Simulation summary

The (001) surface of Mg13InTe7Se7 (P1, triclinic) was studied in r2SCAN meta-GGA, where its γ_surf equals 0.53 J m⁻².
The (105) surface of Sr4BiSe2I (I4/mmm, tetragonal) was studied in r2SCAN meta-GGA (remark: perhaps lowered by a distortion), where its γ_surf equals 0.41 J m⁻².
Within r2SCAN meta-GGA, the (101) surface of AlHfTaO6 (Pbcn, orthorhombic) is found to have a γ_surf of 1.45 J m⁻².
The (10-11) surface of Ti8P9 (P63/mmc, hexagonal) was studied in r2SCAN meta-GGA, where its γ_surf equals 1.33 J m⁻².